With HSE06 with spin–orbit coupling, we obtain for electrons in the conduction band of TiSi2O6 in C2/c (remark: The electrons are so heavy that they may hop rather than move in bands, which the calculation assumes) a thermopower at 600 K for a doping level of 1e+18 cm⁻³ of -826 μV/K, a thermopower at 600 K for a doping level of 1e+19 cm⁻³ of -628 μV/K, a thermopower at 600 K for a doping level of 1e+20 cm⁻³ of -429 μV/K and a thermopower at 600 K for a doping level of 1e+21 cm⁻³ of -230 μV/K.

Calculations on ZnCr2Se2S2 in F-43m with r²SCAN yield a mean force-constant self-term for Zn of 100 N/m, a mean force-constant self-term for Cr of 181 N/m, a mean force-constant self-term for Se of 157 N/m and a mean force-constant self-term for S of 146 N/m.

With r²SCAN with spin–orbit coupling, we obtain for hole transport in lithium azide in C2/m a thermopower at room temperature for a doping level of 1e+18 cm⁻³ of 643 μV/K, a thermopower at room temperature for a doping level of 1e+19 cm⁻³ of 445 μV/K, a thermopower at room temperature for a doping level of 1e+20 cm⁻³ of 250 μV/K and a thermopower at room temperature for a doping level of 1e+21 cm⁻³ of 91 μV/K.

With r²SCAN with spin–orbit coupling, we obtain for electrons in the conduction band of Cs2HgSe2 in Pbam a thermopower at 600 K for a doping level of 1e+18 cm⁻³ of -532 μV/K, a thermopower at 600 K for a doping level of 1e+19 cm⁻³ of -336 μV/K, a thermopower at 600 K for a doping level of 1e+20 cm⁻³ of -167 μV/K and a thermopower at 600 K for a doping level of 1e+21 cm⁻³ of -80 μV/K.

Calculations on In2S3 in Imm2 with r²SCAN and r²SCAN+rVV10 yield a frequency of the highest polar LO mode of 386 1/cm.

Calculations on hole transport in Ca2ZrO4 in Pbam with r²SCAN with spin–orbit coupling yield a peak relaxation-time-normalized power factor at room temperature of 15 ×10¹⁰ W/(m K² s), a peak relaxation-time-normalized power factor at 600 K of 24 ×10¹⁰ W/(m K² s) and a peak relaxation-time-normalized power factor at 900 K of 27 ×10¹⁰ W/(m K² s).

Calculations on PrY3S6 in P21/m with r²SCAN yield an electron Fröhlich coupling constant of 1.55, an electron polaron stabilization energy of 62 meV, an electron polaron effective mass of 1.0 mₑ, an α_h of 1.65, an E_bind of the hole polaron of 66 meV and an effective mass of the hole polaron of 1.1 mₑ.

With r²SCAN, we obtain for lithium hexafluoroplatinate(IV) in P42/mnm a frequency of the highest polar LO mode of 641 1/cm.

Calculations on MgMoF6 in R-3 with r²SCAN+U yield a nearest-neighbour bond length d(Mo–F) of 1.96 Å and a nearest-neighbour bond length d(Mg–F) of 1.98 Å.

Calculations on HgCd2SeS2 in Cmc21 with HSE06 yield an ε_inf of 6.16, a refractive index (RI) of 2.48, a linear birefringence of 0.030, a R (below E_g) of 0.181 and an electronic polarizability volume of 23.8 Å³ per formula unit.

Calculations on RbSc(SeO3)2 in P63mc with r²SCAN yield a mean force-constant self-term for Rb of 37 N/m, a mean force-constant self-term for Sc of 238 N/m, a mean force-constant self-term for Se of 565 N/m and a mean force-constant self-term for O of 223 N/m.

With r²SCAN with spin–orbit coupling, we obtain for electrons in the conduction band of lead zirconate in Amm2 a thermopower at 900 K for a doping level of 1e+18 cm⁻³ of -586 μV/K, a thermopower at 900 K for a doping level of 1e+19 cm⁻³ of -389 μV/K, a thermopower at 900 K for a doping level of 1e+20 cm⁻³ of -201 μV/K and a thermopower at 900 K for a doping level of 1e+21 cm⁻³ of -72 μV/K.

Calculations on Sr3In2P4 in Pnnm (at 300 K) with r²SCAN+rVV10 yield a median speed of the phonons responsible for heat conduction along the hardest heat-flow direction of 1.6 km s⁻¹ and a τ_median of heat carriers along the axis of smallest κ of 17 ps.

With r²SCAN+U+rVV10, we obtain for chromium(III) chloride in C2/m (temperature: 300 K) a lattice thermal conductivity κ_L in the a direction of 12 W/(m K), a lattice thermal conductivity κ_l in the b direction of 11 W/(m K) and a lattice thermal conductivity along [001] of 2.4 W/(m K).

With r²SCAN and r²SCAN+rVV10, we obtain for gallium(III) sulfide in I41md a frequency of the highest polar LO mode of 414 1/cm. As measured, Ga2S3 (γ, F-43m) has a zone-centre LO phonon of 10.8 THz (298 K, infrared reflectivity).

Calculations on K3Au3Sb2 in R-3m with r²SCAN+rVV10 yield a K RMS displacement per axis at 0 K of 0.069 Å, an Au RMS displacement per axis at 0 K of 0.045 Å and a Sb RMS displacement per axis at 0 K of 0.042 Å.